At the GGA-PBEsol level, ordered LiGaSe0.5Te1.5 [No. 5] (remark: without LO-TO splitting) shows a highest-frequency Γ mode without LO–TO splitting of 345 cm-1.
According to r²SCAN, Co1 Mn1 [No. 51] (remark: without LO-TO splitting) has a highest-frequency Γ mode without LO–TO splitting of 322 cm-1.
According to rVV10, KH2I [Pmmn] (remark: without LO-TO splitting) has a highest-frequency Γ mode without LO–TO splitting of 4250 cm-1.
At the r²SCAN level, MgHg2ZnTe4 [P-4m2] (remark: without LO-TO splitting) shows a highest-frequency Γ mode without LO–TO splitting of 270 cm-1.